In3GaSe4 [Pm-3m] by GAM => volume per atom 27 Å³/atom
hexagonal CuGa2InO4 [#187] by GGA-PBEsol => volume per atom 12 Å³/atom
monoclinic SSc6Se5 [#12] by r2SCAN+D3(BJ) => volume per atom 20 Å³/atom
triclinic Ag2GeP6Si2Sn [#1] by HISS => volume per atom 21 Å³/atom
tetragonal Pd3Pt [#139] by PET-OMAD-S (machine-learned potential) => volume per atom 15 Å³/atom
SiSn [P63mc] by GGA-PBEsol => volume per atom 27 Å³/atom
orthorhombic Mo3ReSn4W4 [#38] by r2SCAN+rVV10 => volume per atom 18 Å³/atom
monoclinic CuInSSe [#9] by GGA-PBEsol => volume per atom 22 Å³/atom
tetragonal Ag3CuSc2 [#99] by SevenNet-0 (machine-learned potential) => volume per atom 18 Å³/atom
Sc2Cu2Sn [P4/mbm] by N12 => volume per atom 17 Å³/atom
tetragonal BiGaSn [#107] by r²SCAN => volume per atom 26 Å³/atom
MgYNi2Ga2 [P-3m1] by SevenNet-l3i5 (machine-learned potential) => volume per atom 17 Å³/atom